Formula; System; Theory; Remark; Result
the reaction BH2N(C(CH3)(NCH3))(CH3)* → BHN(C(CH3)(NCH3))(CH3)* + H* on Ru(10-15); -; r²SCAN+rVV10//rev-vdW-DF2; the same calculation in rev-vdW-DF2 missed its lab check; "activation barrier from the adsorbed reactant 0.13 eV; energy of the transition state relative to the gas-phase reactant -3.98 eV"
amorphous indium zinc oxide with an atomic In:Zn ratio of 1:3; "Zn atom (neighbours O at 1.93, 1.96, 2.16 and 2.30 Å; H at 1.63 Å; nearest metal Zn at 2.55 Å; 1.63 Å from the defect) at interstitial H (charge -1; as H on metal; nearest metals Zn at 1.6 Å, Zn at 1.8 Å, Zn at 1.8 Å, Zn at 2.5 Å and Zn at 3.3 Å)"; r²SCAN ΔSCF; "not checked against measurements; a learned potential made the glass; usually not the lowest form at this charge; without the cell's charged background, about 0.2 eV higher per unit of positive charge"; core-level Zn 2p binding-energy shift (relative to its element's mean in the defect-free film) 0.04 eV